With PBEsol (partly with r2SCAN force constants) + T-matrix and Boltzmann transport, we obtain for the point defect Mg_{In} in bixbyite In2O3 (C2-symmetric In site, charge -1, no free-carrier scattering, 1e20 defects/cm³) (remark: the same calculation in r2SCAN missed its lab check on dopants that give free carriers) an average phonon-defect scattering rate at 0.5 THz due to the mass difference only of 0.010 ns⁻¹, an average phonon-defect scattering rate at 1 THz due to the mass difference only of 0.15 ns⁻¹, an average phonon-defect scattering rate at 1.5 THz due to the mass difference only of 0.73 ns⁻¹, an average phonon-defect scattering rate at 2 THz due to the mass difference only of 2.1 ns⁻¹, an average phonon-defect scattering rate at 3 THz due to the mass difference only of 9.6 ns⁻¹ and an average phonon-defect scattering rate at 4 THz due to the mass difference only of 32 ns⁻¹.
Calculations on vanadium incorporated on the Ga sublattice in zinc-blende GaP (neutral, 2 unpaired electrons, 1e20 defects/cm³) with HSE06 (partly with r2SCAN force constants) + T-matrix and Boltzmann transport (remark: the same calculation in r2SCAN missed its lab check; leaves out scattering by the defect's spin or reorientation; from a small supercell, whose images affect the defect strongly) yield an average phonon-defect scattering rate at 0.5 THz due to the mass difference only of 0.00064 ns⁻¹, an average phonon-defect scattering rate at 1 THz due to the mass difference only of 0.011 ns⁻¹, an average phonon-defect scattering rate at 1.5 THz due to the mass difference only of 0.067 ns⁻¹, an average phonon-defect scattering rate at 2 THz due to the mass difference only of 0.28 ns⁻¹ and an average phonon-defect scattering rate at 3 THz due to the mass difference only of 4.1 ns⁻¹.
Calculations on the point defect Mo_{Al} in alpha-Al2O3 (R-3c, No. 167) (neutral, 3 unpaired electrons, 1e20 defects/cm³) with PBEsol (partly with r2SCAN force constants) + T-matrix and Boltzmann transport (remark: the same calculation in r2SCAN missed its lab check; leaves out scattering by the defect's spin or reorientation) yield an average phonon-defect scattering rate at 2 THz due to the mass difference only of 0.68 ns⁻¹, an average phonon-defect scattering rate at 3 THz due to the mass difference only of 5.4 ns⁻¹, an average phonon-defect scattering rate at 4 THz due to the mass difference only of 38 ns⁻¹, an average phonon-defect scattering rate at 6 THz due to the mass difference only of 160 ns⁻¹, an average phonon-defect scattering rate at 8 THz due to the mass difference only of 75 ns⁻¹ and an average phonon-defect scattering rate at 12 THz due to the mass difference only of 38 ns⁻¹.
Calculations on I on P's site in zinc-blende InP (F-43m) (charge +2, no free-carrier scattering, 1e20 defects/cm³) with HSE06 (partly with r2SCAN force constants) + T-matrix and Boltzmann transport (remark: the same calculation in r2SCAN missed its lab check on dopants that give free carriers) yield an average phonon-defect scattering rate at 0.5 THz due to the mass difference only of 0.033 ns⁻¹, an average phonon-defect scattering rate at 1 THz due to the mass difference only of 0.83 ns⁻¹, an average phonon-defect scattering rate at 1.5 THz due to the mass difference only of 12 ns⁻¹, an average phonon-defect scattering rate at 2 THz due to the mass difference only of 21 ns⁻¹ and an average phonon-defect scattering rate at 3 THz due to the mass difference only of 8.3 ns⁻¹.
With r2SCAN + T-matrix and Boltzmann transport, we obtain for the point defect Al_{Si} in 4H-SiC (P6_3mc, No. 186) (4H polytype, hexagonal (h) Si site, charge -1, no free-carrier scattering, 1e20 defects/cm³) (remark: this method missed its lab check on dopants that give free carriers) an average phonon-defect scattering rate at 2 THz due to the mass difference only of 0.00011 ns⁻¹, an average phonon-defect scattering rate at 3 THz due to the mass difference only of 0.00059 ns⁻¹, an average phonon-defect scattering rate at 4 THz due to the mass difference only of 0.0020 ns⁻¹, an average phonon-defect scattering rate at 6 THz due to the mass difference only of 0.013 ns⁻¹, an average phonon-defect scattering rate at 8 THz due to the mass difference only of 0.074 ns⁻¹ and an average phonon-defect scattering rate at 12 THz due to the mass difference only of 0.41 ns⁻¹.
With HSE06 (partly with r2SCAN force constants) + T-matrix and Boltzmann transport, we obtain for the point defect P_{B} in cubic BAs (charge +1, 1 unpaired electron, no free-carrier scattering, 1e20 defects/cm³) (remark: the same calculation in r2SCAN missed its lab check on dopants that give free carriers; leaves out scattering by the defect's spin or reorientation; rough, as its electronic state depends on the k-points) an average phonon-defect scattering rate at 1.5 THz due to the mass difference only of 0.016 ns⁻¹, an average phonon-defect scattering rate at 2 THz due to the mass difference only of 0.054 ns⁻¹, an average phonon-defect scattering rate at 3 THz due to the mass difference only of 0.35 ns⁻¹, an average phonon-defect scattering rate at 4 THz due to the mass difference only of 1.9 ns⁻¹, an average phonon-defect scattering rate at 6 THz due to the mass difference only of 4.4 ns⁻¹ and an average phonon-defect scattering rate at 8 THz due to the mass difference only of 1.2 ns⁻¹.
Calculations on the point defect Fe_{Hf} in m-HfO2 (charge -1, 5 unpaired electrons, no free-carrier scattering, 1e20 defects/cm³) with r2SCAN + T-matrix and Boltzmann transport (remark: this method missed its lab check on dopants that give free carriers; leaves out scattering by the defect's spin or reorientation; the host's anharmonic force constants fit less well than usual) yield an average phonon-defect scattering rate at 1.5 THz due to the mass difference only of 0.50 ns⁻¹, an average phonon-defect scattering rate at 2 THz due to the mass difference only of 1.6 ns⁻¹, an average phonon-defect scattering rate at 3 THz due to the mass difference only of 9.9 ns⁻¹, an average phonon-defect scattering rate at 4 THz due to the mass difference only of 34 ns⁻¹, an average phonon-defect scattering rate at 6 THz due to the mass difference only of 48 ns⁻¹ and an average phonon-defect scattering rate at 8 THz due to the mass difference only of 32 ns⁻¹.
Calculations on the point defect S_{C} in diamond (C) (neutral, 1e20 defects/cm³) with r2SCAN + T-matrix and Boltzmann transport (remark: this method missed its lab check) yield an average phonon-defect scattering rate at 4 THz due to the mass difference only of 0.13 ns⁻¹, an average phonon-defect scattering rate at 6 THz due to the mass difference only of 0.80 ns⁻¹, an average phonon-defect scattering rate at 8 THz due to the mass difference only of 3.3 ns⁻¹, an average phonon-defect scattering rate at 12 THz due to the mass difference only of 47 ns⁻¹, an average phonon-defect scattering rate at 16 THz due to the mass difference only of 130 ns⁻¹ and an average phonon-defect scattering rate at 24 THz due to the mass difference only of 64 ns⁻¹.